DFT results

| crystal | symmetry | theory | remark | result |
|---|---|---|---|---|
| Fe2CoB2 | P4/mbm | r2SCAN, harmonic | - | lowest optical phonon at Γ (negative if imaginary) by r2SCAN 183 cm⁻¹; highest phonon at Γ without the LO shift by r2SCAN 745 cm⁻¹; lowest phonon among the waves that double the cell (negative if imaginary) by r2SCAN 129 cm⁻¹; most imaginary phonon (negative, or 0 if there is none) by r2SCAN 0 cm⁻¹; top of the phonon spectrum by r2SCAN 745 cm⁻¹; mean phonon frequency by r2SCAN 358 cm⁻¹ |
| epsilon-Fe2N-type V2C | - | r2SCAN meta-GGA | - | net moment 0.0 μB per atom |
| Zr5Si2Bi | No. 140 | r2SCAN, for the best-conducting or the mean polarisation | above a zero of ε1 at 1.07 eV that is too damped to count | energy of the lowest plasmon for the best-conducting or the mean polarisation 17.08 eV |
| hollandite-type MnO2 | - | r2SCAN+U | - | free path beyond which half of the heat is carried at 300 K by the Boltzmann equation in r2SCAN+U 139.4 nm; share of the heat-carrying phonons' scattering that is by four-phonon collisions at 300 K by the Boltzmann equation in r2SCAN+U 3.3 %; rise in the lattice thermal conductivity in r2SCAN+U at 300 K with one isotope of each element 0.1 % |
| Sc2TiN2 | No. 71 | r2SCAN meta-GGA | - | net moment 0.0 μB per atom |
| Sr2Ti3O8 | No. 12 | Boltzmann equation in r2SCAN+U | - | mean width of the phonons, as a share of their frequency, at 300 K by the Boltzmann equation in r2SCAN+U 8.84 % |
| Li3CuNb4O12 | P1 | r2SCAN meta-GGA | - | bulk modulus 133 GPa |
| Ag2InGaTe4 | No. 82 | Boltzmann equation in r2SCAN | - | share of the lattice thermal conductivity that is tunnelling between modes at 300 K by the Boltzmann equation in r2SCAN 4.60 %; ratio of the best direction's lattice thermal conductivity to the worst's at 300 K by the Boltzmann equation in r2SCAN 1.03; lattice thermal conductivity in its worst direction at 300 K by the Boltzmann equation in r2SCAN 1.64 W/(m K); mean width of the phonons, as a share of their frequency, at 300 K by the Boltzmann equation in r2SCAN 4.01 %; mean lattice thermal conductivity in r2SCAN at 300 K 1.67 W/(m K) |